Calculated properties

## BrCs2Hg [Cmcm]
optB88-vdW results
formation energy from the elements: -1.2 eV atom⁻¹

## AlCuNiTi [F-43m], (001) biaxial strain, ε = +1%
DFT-r2SCAN results
crystallographic density Dx: 6.300 g/cm³
average nearest-neighbour interatomic distance: 2.565 Å
shortest center-to-vertex distance in the Cu coordination polyhedron: 2.565 Å
longest center-to-vertex distance in the Cu coordination polyhedron: 2.565 Å
εzz (z normal to the (001) plane): -1.250 %